Simulation summary

When a-Si0.87C0.06O0.07 (density 2.470 g/cm³) is calculated with r2SCAN+rVV10 (remark: a learned potential made the glass; this method failed its lab check; its conductivities tend to be low), the κ at room temperature in the Allen-Feldman model is 0.734 W m⁻¹ K⁻¹ and the thermal diffusivity α at room temperature is 0.409 mm²/s.
When a-C-Si-H (20 at.% Si and 8 at.% H, balance C, density 2.715 g/cm³) is calculated with r2SCAN+rVV10 (remark: a learned potential made the glass; this method failed its lab check; its conductivities tend to be low), the κ at room temperature in the Allen-Feldman model is 1.21 W m⁻¹ K⁻¹ and the thermal diffusivity α at room temperature is 0.591 mm²/s.
We ran r2SCAN+rVV10 on a-Si0.52N0.38O0.1 (density 2.454 g/cm³) (remark: a learned potential made the glass; this method failed its lab check; its conductivities tend to be low) and found that its κ at room temperature in the Allen-Feldman model is 0.891 W m⁻¹ K⁻¹ and its thermal diffusivity α at room temperature is 0.505 mm²/s.
When a-Ga0.38Sn0.33In0.29Ox is calculated with r2SCAN+rVV10 (remark: a learned potential made the glass; this method failed its lab check; its conductivities tend to be low), the κ at room temperature in the Allen-Feldman model is 0.796 W m⁻¹ K⁻¹ and the thermal diffusivity α at room temperature is 0.319 mm²/s.
We ran r2SCAN+rVV10 on amorphous Si74C26 at 2.487 g/cm³ (remark: a learned potential made the glass; this method failed its lab check; its conductivities tend to be low) and found that its κ at room temperature in the Allen-Feldman model is 0.806 W m⁻¹ K⁻¹ and its thermal diffusivity α at room temperature is 0.438 mm²/s.
When a-Ti0.66W0.22Nb0.12O2.28 is calculated with r2SCAN+rVV10 (remark: a learned potential made the glass; this method failed its lab check; its conductivities tend to be low), the κ at room temperature in the Allen-Feldman model is 0.870 W m⁻¹ K⁻¹ and the thermal diffusivity α at room temperature is 0.372 mm²/s.
When a-Zr0.66Sc0.22Al0.06Nb0.06O1.89 is calculated with r2SCAN+rVV10 (remark: a learned potential made the glass; this method failed its lab check; its conductivities tend to be low), the κ at room temperature in the Allen-Feldman model is 1.11 W m⁻¹ K⁻¹ and the thermal diffusivity α at room temperature is 0.434 mm²/s.
We ran r2SCAN+rVV10 on a-Si–B–N (24 at.% Si, 55 at.% B and 21 at.% N, density 2.446 g/cm³) (remark: a learned potential made the glass; the alloy has partly unmixed; this method failed its lab check; its conductivities tend to be low) and found that its κ at room temperature in the Allen-Feldman model is 1.06 W m⁻¹ K⁻¹ and its thermal diffusivity α at room temperature is 0.483 mm²/s.
When amorphous 43.4HfO₂–16.4Al₂O₃–15.1La₂O₃–25TiO₂ (mol%) is calculated with r2SCAN+rVV10 (remark: a learned potential made the glass; this method failed its lab check; its conductivities tend to be low), the κ at room temperature in the Allen-Feldman model is 0.799 W m⁻¹ K⁻¹ and the thermal diffusivity α at room temperature is 0.336 mm²/s.
When a-Si0.81Ca0.19O1.81 is calculated with r2SCAN+rVV10 (remark: a learned potential made the glass; the cells have voids; this method failed its lab check; its conductivities tend to be low), the κ at room temperature in the Allen-Feldman model is 0.864 W m⁻¹ K⁻¹ and the thermal diffusivity α at room temperature is 0.485 mm²/s.
We ran r2SCAN+rVV10 on a-Ge0.27As0.22Se0.51 (remark: a learned potential made the glass; this method failed its lab check; its conductivities tend to be low) and found that its κ at room temperature in the Allen-Feldman model is 0.165 W m⁻¹ K⁻¹ and its thermal diffusivity α at room temperature is 0.120 mm²/s.
When amorphous Hf30Zr25Ti23Al22 oxide is calculated with r2SCAN+rVV10 (remark: a learned potential made the glass; this method failed its lab check; its conductivities tend to be low), the κ at room temperature in the Allen-Feldman model is 0.954 W m⁻¹ K⁻¹ and the thermal diffusivity α at room temperature is 0.373 mm²/s.
We ran r2SCAN+rVV10 on amorphous Si63Mg37 oxynitride with 30% N (remark: a learned potential made the glass; this method failed its lab check; its conductivities tend to be low) and found that its κ at room temperature in the Allen-Feldman model is 1.11 W m⁻¹ K⁻¹ and its thermal diffusivity α at room temperature is 0.511 mm²/s.
We ran r2SCAN+rVV10 on a-Hf0.8Ti0.2O2 (remark: a learned potential made the glass; this method failed its lab check; its conductivities tend to be low) and found that its κ at room temperature in the Allen-Feldman model is 0.855 W m⁻¹ K⁻¹ and its thermal diffusivity α at room temperature is 0.332 mm²/s.
When amorphous Al50Sc50 oxide is calculated with r2SCAN+rVV10 (remark: a learned potential made the glass; this method failed its lab check; its conductivities tend to be low), the κ at room temperature in the Allen-Feldman model is 1.34 W m⁻¹ K⁻¹ and the thermal diffusivity α at room temperature is 0.533 mm²/s.
We ran r2SCAN+rVV10 on a-Nb0.63Ti0.37O2.315 (remark: a learned potential made the glass; this method failed its lab check; its conductivities tend to be low) and found that its κ at room temperature in the Allen-Feldman model is 0.913 W m⁻¹ K⁻¹ and its thermal diffusivity α at room temperature is 0.396 mm²/s.